Calculated properties

Within DFT-LDA, WRu3CoSi5 [P4mm] is found to have a near-Fermi-level density of states (DOS, window half-width ≈ 0.2 eV) of 0.478 states/eV per atom.
AgAu<sub>2</sub>In [Cmc2<sub>1</sub>, #36] was studied in WC, where its near-Fermi-level density of states (DOS, window half-width ≈ 0.2 eV) equals 0.292 states/eV per atom.
C4Cl3CoO4Ge [R3] was studied in rVV10 (remark: without LO-TO splitting), where its maximum zone-center phonon frequency (no LO-TO splitting) equals 2082 cm⁻¹.
ordered HgS<sub>0.5</sub>Se<sub>0.5</sub> [Pmmn, #59] (cell parameters taken from Cd<sub>2</sub>SSe) was studied in GGA-PBEsol, where its calculated E<sub>gap</sub> equals 0.0 eV.
Within PET-OMAD-S (machine-learned potential), Sc<sub>4</sub>LaZn [Pmma, #51] (remark: without LO-TO splitting) is found to have a maximum zone-center phonon frequency (no LO-TO splitting) of 242 cm⁻¹.
La<sub>4</sub>SeS<sub>3</sub>O<sub>4</sub> [Cm, #8] (under 2 GPa) was studied in LAK (remark: doubtful), where its orientationally averaged effective hole mass (harmonic average) equals 0.889 mₑ.
CoPdPt6Ni6 [Cm] was studied in r2SCAN meta-GGA, where its formation enthalpy equals 0.0 eV atom⁻¹.
ordered Zn<sub>0.2</sub>Hg<sub>0.8</sub>S<sub>0.4</sub>Se<sub>0.6</sub> [I-4m2, #119] was studied in r2SCAN meta-GGA, where its formation enthalpy equals -0.4 eV atom⁻¹.